Calculated properties

compound, system, theory, remark, "built-in voltage V_bi (top minus bottom electron barrier, D = 0) [V]"
a shorted capacitor of polar (Pca21) Hf0.5Zr0.5O2 (001) between Ti-ended TiN(111) electrodes, "8 cation planes thick, ordered alloy, rock-salt TiN strained to fit the film, abrupt single-domain model, polarization counted from cubic fluorite, with La in place of all the outermost cations and 1/2 O removed for each outermost cation at its top interface", RPBE on r²SCAN+rVV10 geometries, "not checked against measurements; sensitive to spin; such voltages were far off in lab checks, mostly with the wrong sign", 0.85
wurtzite AlN(0001) film sandwiched between Ti-terminated TiN(111) electrodes under short-circuit conditions, "8 cation planes thick, rock-salt TiN strained to fit the film, abrupt single-domain model, with 1/3 N removed for each outermost cation at its top interface", TASK on r²SCAN+rVV10 geometries, "not checked against measurements; sensitive to spin; such voltages were far off in lab checks, mostly with the wrong sign", -0.74